{"compound": "low quartz (silicon(IV) oxide)", "system": "B in an interstitial position, charge +2, spin 1/2, about C1 symmetry, nucleus: O with 2 Si at 1.59 to 1.63 Å, 2.67 Å from the atom with the most spin", "method": "r2SCAN on HSE06 geometries", "remark": "this charge is never the stable one; in a test radical the isotropic part was over 25% off the all-electron value", "isotropic ¹⁷O HFCC [MHz]": -31.2, "uniaxial hyperfine constant b of the oxygen-17 nucleus (A∥ = a + 2b) [MHz]": -8.58}
{"compound": "iridium", "space_group": "Fm-3m", "system": "pure shear stress on the (001) plane in the [100] direction", "method": "r²SCAN", "remark": "past the first instability in r2SCAN", "Cauchy shear stress at 12.2% shear strain [GPa]": 26.4, "Cauchy shear stress at 14% shear strain [GPa]": 26.8, "Cauchy shear stress at 15.8% shear strain [GPa]": 26.1, "Cauchy shear stress at 17.5% shear strain [GPa]": 24.2}